When 10^19.9 cm⁻³ Al-doped 4H-SiC from growth at 1900 °C and anion share 1 is calculated with HSE06 defect energies in mass action, the log10 of the free hole concentration p in cm⁻³ is 18.78, the log10 of the compensating charge density in cm⁻³ is 16.62 and the chemical potential excess over saturation is -0.0377 eV.